Calculated properties

With SevenNet-l3i5 (machine-learned potential), we obtain for the (111) surface of L12 AuCu3 (Pm-3m) (8.6 Å film) a surface formation energy of 1.12 J/m2.
Calculations on the (11$\bar{2}$0) face of trigonal InBP$_{2}$ (No. 156) (3.6 Å film) with r²SCAN yield an EA of 4.33 eV.